First-principles data

1. CaIn2Sn6 (space group C2/m): r²SCAN indium 5s occupation number per atom 1.4, mean energy of the filled indium 5s states measured from the Fermi level -4.79 eV, indium 5p occupation number per atom 1.8, mean energy of the filled indium 5p states measured from the Fermi level -3.55 eV, tin 5s occupation number per atom 1.6, mean energy of the filled tin 5s states measured from the Fermi level -6.79 eV
2. TiZr3Sr4O12 (space group P-1, No. 2): r²SCAN zirconium 4d occupation number per atom 1.8, VBM-referenced center of mass of the occupied Zr 4d partial DOS -2.78 eV, titanium 3d occupation number per atom 1.9, VBM-referenced center of mass of the occupied Ti 3d partial DOS -2.78 eV, oxygen 2p occupation number per atom 5.1, VBM-referenced center of mass of the occupied O 2p partial DOS -1.71 eV
3. Pt9Cr2Sb (space group P4/mmm, No. 123): r²SCAN chromium 3d occupation number per atom 4.8, mean energy of the filled chromium 3d states measured from the Fermi level -2.09 eV, platinum 5d occupation number per atom 9.0, mean energy of the filled platinum 5d states measured from the Fermi level -3.61 eV, antimony 5s occupation number per atom 1.7, mean energy of the filled antimony 5s states measured from the Fermi level -10.38 eV
4. Mg2YLa (space group P4/mmm, No. 123): r²SCAN lanthanum 5d occupation number per atom 2.8, mean energy of the filled lanthanum 5d states measured from the Fermi level -1.08 eV, lanthanum 4f occupation number per atom 0.1, mean energy of the filled lanthanum 4f states measured from the Fermi level -0.61 eV, yttrium 4d occupation number per atom 2.5, mean energy of the filled yttrium 4d states measured from the Fermi level -1.05 eV
5. YNi4Cu8 (space group I4/mmm): r²SCAN yttrium 4d occupation number per atom 2.3, mean energy of the filled yttrium 4d states measured from the Fermi level -3.15 eV, nickel 3d occupation number per atom 9.0, mean energy of the filled nickel 3d states measured from the Fermi level -1.71 eV, copper 3d occupation number per atom 9.8, mean energy of the filled copper 3d states measured from the Fermi level -3.08 eV
6. Cr2RhWO8 (space group Cmmm): r²SCAN+U chromium 3d occupation number per atom 4.0, VBM-referenced center of mass of the occupied Cr 3d partial DOS -2.80 eV, rhodium 4d occupation number per atom 7.1, VBM-referenced center of mass of the occupied Rh 4d partial DOS -3.23 eV, tungsten 5d occupation number per atom 2.9, VBM-referenced center of mass of the occupied W 5d partial DOS -5.91 eV
7. Pd14RhSb (space group Amm2, No. 38): r²SCAN rhodium 4d occupation number per atom 8.3, mean energy of the filled rhodium 4d states measured from the Fermi level -2.40 eV, palladium 4d occupation number per atom 9.3, mean energy of the filled palladium 4d states measured from the Fermi level -2.57 eV, antimony 5s occupation number per atom 1.5, mean energy of the filled antimony 5s states measured from the Fermi level -10.37 eV
8. Sn4Pt3Sr2Ge (space group P-4m2, No. 115): r²SCAN platinum 5d occupation number per atom 9.2, mean energy of the filled platinum 5d states measured from the Fermi level -3.43 eV, tin 5s occupation number per atom 1.5, mean energy of the filled tin 5s states measured from the Fermi level -7.71 eV, tin 5p occupation number per atom 2.9, mean energy of the filled tin 5p states measured from the Fermi level -3.32 eV
9. CsI (space group Fm-3m): r²SCAN+rVV10 cesium 5p occupation number per atom 6.0, VBM-referenced center of mass of the occupied Cs 5p partial DOS -6.81 eV, iodine 5p occupation number per atom 5.8, VBM-referenced center of mass of the occupied I 5p partial DOS -0.32 eV
10. Cr5Sr5O14 (space group R-3m, No. 166): r²SCAN+U chromium 3d occupation number per atom 4.1, mean energy of the filled chromium 3d states measured from the Fermi level -3.31 eV, oxygen 2p occupation number per atom 5.1, mean energy of the filled oxygen 2p states measured from the Fermi level -3.65 eV
11. BiNbZr2 (space group P4/mmm, No. 123): r²SCAN bismuth 6p occupation number per atom 3.5, mean energy of the filled bismuth 6p states measured from the Fermi level -3.53 eV
12. Rh5CoS8 (space group F-43m, No. 216): r²SCAN cobalt 3d occupation number per atom 7.5, VBM-referenced center of mass of the occupied Co 3d partial DOS -2.60 eV, rhodium 4d occupation number per atom 7.9, VBM-referenced center of mass of the occupied Rh 4d partial DOS -3.00 eV, sulfur 3p occupation number per atom 4.4, VBM-referenced center of mass of the occupied S 3p partial DOS -4.40 eV
13. MnTe2O5 (space group Pbcn, No. 60): r²SCAN+U oxygen 2p occupation number per atom 5.1, VBM-referenced center of mass of the occupied O 2p partial DOS -3.94 eV
14. CdPdF6 (space group R-3): r²SCAN cadmium 4d occupation number per atom 9.9, VBM-referenced center of mass of the occupied Cd 4d partial DOS -5.35 eV, palladium 4d occupation number per atom 7.5, VBM-referenced center of mass of the occupied Pd 4d partial DOS -3.24 eV, fluorine 2p occupation number per atom 5.6, VBM-referenced center of mass of the occupied F 2p partial DOS -2.65 eV
15. Zn5Ti (space group Cmmm, No. 65): r²SCAN titanium 3d occupation number per atom 3.5, mean energy of the filled titanium 3d states measured from the Fermi level -1.36 eV, zinc 3d occupation number per atom 10, mean energy of the filled zinc 3d states measured from the Fermi level -7.56 eV
16. FeCaGe2O6 (space group C2/c, No. 15): r²SCAN+U oxygen 2p occupation number per atom 5.1, VBM-referenced center of mass of the occupied O 2p partial DOS -4.68 eV
17. Mo4Ga20Te (space group I4/m): r²SCAN molybdenum 4d occupation number per atom 5.6, mean energy of the filled molybdenum 4d states measured from the Fermi level -2.76 eV, gallium 4s occupation number per atom 1.1, mean energy of the filled gallium 4s states measured from the Fermi level -6.44 eV, gallium 4p occupation number per atom 1.9, mean energy of the filled gallium 4p states measured from the Fermi level -4.06 eV
18. La2Au4Zn3In (space group P-4m2): r²SCAN zinc 3d occupation number per atom 10, mean energy of the filled zinc 3d states measured from the Fermi level -7.44 eV, indium 5s occupation number per atom 1.4, mean energy of the filled indium 5s states measured from the Fermi level -5.76 eV, indium 5p occupation number per atom 2.7, mean energy of the filled indium 5p states measured from the Fermi level -2.77 eV
19. perovskite TiGdO3: r²SCAN+U gadolinium 5d occupation number per atom 1.2, VBM-referenced center of mass of the occupied Gd 5d partial DOS -5.45 eV, gadolinium 4f occupation number per atom 7.1, VBM-referenced center of mass of the occupied Gd 4f partial DOS -5.01 eV, titanium 3d occupation number per atom 2.1, VBM-referenced center of mass of the occupied Ti 3d partial DOS -3.65 eV
20. AuYAs2 (space group Cmce, No. 64): r²SCAN yttrium 4d occupation number per atom 2.1, gold 5d occupation number per atom 9.7, mean energy of the filled gold 5d states measured from the Fermi level -4.51 eV, arsenic 4s occupation number per atom 1.6, mean energy of the filled arsenic 4s states measured from the Fermi level -10.92 eV, arsenic 4p occupation number per atom 3.6
21. Cr2F5 (space group C2/c): r²SCAN+U chromium 3d occupation number per atom 4.0, VBM-referenced center of mass of the occupied Cr 3d partial DOS -2.72 eV, fluorine 2p occupation number per atom 5.6, VBM-referenced center of mass of the occupied F 2p partial DOS -5.83 eV
22. Au2IrBa6 (space group Pnnm, No. 58): r²SCAN barium 5p occupation number per atom 6.0, mean energy of the filled barium 5p states measured from the Fermi level -14.30 eV, iridium 5d occupation number per atom 8.9, mean energy of the filled iridium 5d states measured from the Fermi level -1.97 eV, gold 5d occupation number per atom 9.9, mean energy of the filled gold 5d states measured from the Fermi level -4.79 eV
23. C8H11NO2S (space group P-1, No. 2): r²SCAN+rVV10 nitrogen 2p occupation number per atom 3.9, VBM-referenced center of mass of the occupied N 2p partial DOS -5.28 eV, sulfur 3p occupation number per atom 1.4, VBM-referenced center of mass of the occupied S 3p partial DOS -7.33 eV
24. Eu2AmMoO6 (space group P-1): r²SCAN+U europium 5d occupation number per atom 0.9, mean energy of the filled europium 5d states measured from the Fermi level -4.56 eV, europium 4f occupation number per atom 6.6, mean energy of the filled europium 4f states measured from the Fermi level -0.53 eV, americium 6d occupation number per atom 1.3, mean energy of the filled americium 6d states measured from the Fermi level -4.89 eV